| Compound | Space group | Case | Method | Remark | Result |
|---|---|---|---|---|---|
| Er1 S1 | Fm-3m | (1 1 0) surface plane, t_film = 9.7 Å | DFT-PBEsol | not the ground state; doubtful: the cells may be in different spin or electronic states, so their differences needn't come from the stated change | DOS within ~0.2 eV of EF 3.266 states/eV per atom |
| As1 Hf4 P1 Sb2 | P-3m1 | (11-20) surface plane, t_film = 9.5 Å | DFT (r2SCAN) | - | DOS within ~0.2 eV of EF 0.362 states/eV per atom |
| Co3 Fe5 Pd2 | P4/mmm | - | hybrid DFT (HSE06) | - | DOS within ~0.2 eV of EF 0.270 states/eV per atom; spin polarization near the Fermi level -26.61 %; largest local spin magnetic moment μ_spin 3.465 μ_B |
| Bi2 C1 Sc2 Ti2 | - | (001) thin film, thickness ≈ 15 Å, indices referred to the ordered cell, Hf substituted for the outermost Sc | DFT-PBEsol | - | DOS within ~0.2 eV of EF 0.713 states/eV per atom |